With SevenNet-0 (machine-learned potential), we obtain for cubic WIr7 (Fm-3m, no. 225) (remark: without LO-TO splitting) a top zone-centre optical mode of 115 cm⁻¹. Calculations on CaZnSi2 (R-3m) (on the lattice of CaZnGa2) with hybrid DFT (HSE06) yield a N(E) within ~0.2 eV of E_F of 0.384 states/eV per atom and an avg. Fermi velocity v_F of 6.616 10⁵ m/s. Calculations on rhombohedral CuGaSn2O6 (R3, no. 146) with hybrid DFT (HSE06) yield a formation enthalpy of -1.42 eV/atom. With DFT-PBEsol, we obtain for orthorhombic nickel monoboride (Pnma, no. 62) a N(E) within ~0.2 eV of E_F of 0.407 states/eV per atom.